Y₂PtGeSi (#12) | r2SCAN meta-GGA | 11 component of the elastic stiffness tensor in Voigt notation 192 GPa | 12 component of the elastic stiffness tensor in Voigt notation 80.2 GPa | 13 component of the elastic stiffness tensor in Voigt notation 64.8 GPa | 22 component of the elastic stiffness tensor in Voigt notation 197 GPa | 23 component of the elastic stiffness tensor in Voigt notation 55.3 GPa | 33 component of the elastic stiffness tensor in Voigt notation 163 GPa